[HSE] rhombohedral Hf2TaCN (space group R3m, rhombohedral): electronic DOS in a window of about ±0.2 eV centered on the Fermi energy = 0.165 states/eV per atom
[HSE] tetragonal ZrAg2 (space group I4/mmm, tetragonal): lowest ω_opt(Γ) (< 0 if imaginary) = 134.5 1/cm
[optB88-vdW] orthorhombic MgSiN2 (space group Pna21, orthorhombic): computed band-gap energy = 4.29 eV; vs lab value: band gap = 5.6 eV (X-ray emission and absorption)
[HISS+SOC] monoclinic TeI3 (space group Cm, monoclinic), on the lattice of TeBr3: computed smallest direct gap = 1.431 eV